CeH2CP2O6 (space group C2/m, No. 12) | r2SCAN+U | Ce a-axis RMS displacement at 298 K 0.082 angstrom | root-mean-square displacement of cerium atoms along b at 298 K 0.075 angstrom | √⟨u_c²⟩ of Ce at 298 K 0.077 angstrom | H a-axis RMS displacement at 298 K 0.184 angstrom | root-mean-square displacement of hydrogen atoms along b at 298 K 0.152 angstrom | √⟨u_c²⟩ of H at 298 K 0.166 angstrom
AlB2-type HfB2 (space group P6/mmm) | r2SCAN meta-GGA | √⟨u_c²⟩ of Hf at 298 K 0.043 angstrom | rms displacement of Hf perpendicular to c at 298 K 0.041 angstrom | √⟨u_c²⟩ of B at 298 K 0.061 angstrom | rms displacement of B perpendicular to c at 298 K 0.055 angstrom
In1 P3 Si1 (space group Pnma, No. 62) | r2SCAN meta-GGA | In a-axis RMS displacement at 298 K 0.086 angstrom | root-mean-square displacement of indium atoms along b at 298 K 0.110 angstrom | √⟨u_c²⟩ of In at 298 K 0.121 angstrom | Si a-axis RMS displacement at 298 K 0.080 angstrom | root-mean-square displacement of silicon atoms along b at 298 K 0.074 angstrom | √⟨u_c²⟩ of Si at 298 K 0.087 angstrom
H12 K2 N6 Zr1 (space group R-3c, No. 167) | r2SCAN meta-GGA | √⟨u_c²⟩ of K at 298 K 0.204 angstrom | rms displacement of K perpendicular to c at 298 K 0.190 angstrom | √⟨u_c²⟩ of Zr at 298 K 0.117 angstrom | rms displacement of Zr perpendicular to c at 298 K 0.114 angstrom | √⟨u_c²⟩ of N at 298 K 0.172 angstrom | rms displacement of N perpendicular to c at 298 K 0.165 angstrom